Compound	System	Theory	Remark	Result
hydroxylated rutile SnO2(110), with 4.7 terminal OH and 4.7 bridging OH per nm²	reaction O-SnI3* + H2O → O-SnI2(OH)* + HI (co-reactant's ligand exchange; following O-H* + SnI4 → O-SnI3* + HI; the grafted Sn is bonded to one O and one OH of the surface), 1.29 nm² cell	r²SCAN+rVV10	sensitive to the slab's thickness; the saddle may be that of another motion; so low a frequency is only rough	saddle-point imaginary-mode frequency (lower bound) 166 cm⁻¹
Ge(100)-2×1 with the dangling bond of every dimer atom saturated by one H	etch step (*Ge)2(*GeH)Ge(NH2) + HF(g) → (*Ge)2GeF(NH2) + *GeH2 (HF breaking the Ge-Ge dimer bond), 1.28 nm² cell	r²SCAN+rVV10	so low a frequency is only rough	lower-bound value of the transition structure's imaginary frequency 114 cm⁻¹
α-cristobalite SiO2(101) with 4.9 single silanols per nm²	etch step (*CH2)SiF3 + HF(g) + NH3(g) → *CH3 + NH3(g) + SiF4(g) (HF breaking the last Si-C back bond, with NH3 as the proton's relay), 1.63 nm² cell	r²SCAN+rVV10	the saddle covers only a later part of the step	lower-bound value of the transition structure's imaginary frequency 1049 cm⁻¹
hydroxylated α-Al<sub>2</sub>O<sub>3</sub>(0001) (15.3 bridging OH nm⁻²)	reaction O-TaCl4* + H2O → O-TaCl3(OH)* + HCl (co-reactant's ligand exchange; following O-H* + TaCl5 → O-TaCl4* + HCl; the grafted Ta is bonded to one O and two OH of the surface), 1.37 nm² cell	r²SCAN+rVV10	so low a frequency is only rough	saddle-point imaginary-mode frequency (lower bound) 108 cm⁻¹
clean β-Ga<sub>2</sub>O<sub>3</sub>(010) surface	etch step Cl2(g) → Cl (on 1 O) + Cl (on 2 Ga), with the surface's O-Ga formed (Cl2 breaking its Cl-Cl bond), 1.37 nm² cell	r²SCAN+rVV10	the surface is metastable, as it has a lower form; so low a frequency is only rough	lower-bound value of the transition structure's imaginary frequency 57 cm⁻¹
(2×1) Si<sub>0.5</sub>Ge<sub>0.5</sub>(100) with one hydrogen atom chemisorbed on each atom of the surface dimers	etch step (*Ge)(*Si)(*SiH)GeF + HF(g) + H2O(g) → (*Ge)(*Si)GeF2 + *SiH2 + H2O(g) (HF breaking the Ge-Si dimer bond, with H2O as the proton's relay), at the Ge that starts bonded to F at 1.77, Si at 2.40, Si at 2.46 and Ge at 2.44 Å, whose 2.46 Å bond breaks, 1.22 nm² cell	r²SCAN+rVV10	one random arrangement of the alloy	lower-bound value of the transition structure's imaginary frequency 234 cm⁻¹
hydroxylated m-HfO<sub>2</sub>(001) surface with 7.6 nm⁻² of bridging OH	reaction O-H* + O-BCl2* → (O)2BCl* + HCl (later ligand exchange; following O-H* + BCl3 → O-BCl2* + HCl; the grafted B is bonded to two O of the surface), 1.06 nm² cell	r²SCAN+rVV10	the saddle covers only part of the step; so low a frequency is only rough	saddle-point imaginary-mode frequency (lower bound) 89 cm⁻¹
bare Cu2O(111)	etch step *Cu + *OH + HBr(g) → *Cu-Br + H2O(g) (HBr turning OH into H2O; once the site has reacted with 1 HBr), 1.24 nm² cell	r²SCAN+rVV10	the saddle covers only a later part of the step; the surface is metastable, as it has a lower form; so low a frequency is only rough	lower-bound value of the transition structure's imaginary frequency 69 cm⁻¹